compound	symmetry	method	remark	result	lab value
HfP2O6F2	P-3m1, trigonal	SevenNet-l3i5+D3(BJ) (machine-learned potential)	-	shear modulus (Hill average) 28.43 GPa; Young's modulus (Hill average) 67.74 GPa; Poisson's ratio (Hill average) 0.192	-
Co3Ag2Cu2	I4mm	SevenNet-l3i5 (machine-learned potential)	-	shear modulus (Hill average) 47.08 GPa; Young's modulus (Hill average) 127.5 GPa; elastic constant C11 233.3 GPa; elastic constant C12 76.06 GPa; elastic constant C13 125.0 GPa; elastic constant C33 200.1 GPa	-
AlCrTi4N2	P-6m2, hexagonal	MACE-MPA-0 (machine-learned potential)	-	shear modulus (Hill average) 92.30 GPa; Young's modulus (Hill average) 230.7 GPa; elastic constant C11 287.7 GPa; elastic constant C12 112.3 GPa; elastic constant C13 77.21 GPa; elastic constant C33 276.9 GPa	-
CrVP8	C2, monoclinic	PET-OMat-S (machine-learned potential)	-	shear modulus (Hill average) 75.05 GPa; Young's modulus (Hill average) 183.7 GPa; Poisson's ratio (Hill average) 0.223; longitudinal speed of sound in a polycrystal 7.457 km/s; transverse speed of sound in a polycrystal 4.450 km/s; elastic Debye temperature 589.8 K	-
ZnTe	P6_422, hexagonal	Stillinger-Weber (force field)	doubtful: it relaxed to a cell whose proportions differ from the given one's by over 8%	shear modulus (Hill average) 16.69 GPa; Young's modulus (Hill average) 46.15 GPa; elastic constant C11 64.67 GPa; elastic constant C12 49.65 GPa; elastic constant C13 99.75 GPa; elastic constant C33 227.8 GPa	ZnTe (F-43m): shear modulus 23.5 GPa, Young's modulus 61.1 GPa
Cd5ZnSSe5	P3m1	SevenNet-0 (machine-learned potential)	-	shear modulus (Hill average) 12.95 GPa; Young's modulus (Hill average) 35.51 GPa; elastic constant C11 61.82 GPa; elastic constant C12 39.15 GPa; elastic constant C13 33.29 GPa; elastic constant C33 77.61 GPa	-
HgMg3Se3Te	P3m1	PET-OMat-S (machine-learned potential)	-	shear modulus (Hill average) 13.53 GPa; Young's modulus (Hill average) 36.54 GPa; elastic constant C11 61.64 GPa; elastic constant C12 32.86 GPa; elastic constant C13 30.52 GPa; elastic constant C33 55.08 GPa	-
AlGa2InSb4	Aem2, orthorhombic	SevenNet-l3i5+D3(BJ) (machine-learned potential)	-	shear modulus (Hill average) 15.95 GPa; Young's modulus (Hill average) 42.55 GPa; highest zone-centre vibration of the computed cell 288.6 cm⁻¹; energy relative to the I-4 order 3.652 meV/atom; Poisson's ratio (Hill average) 0.334; Vickers hardness (empirical estimate) 2.408 GPa	-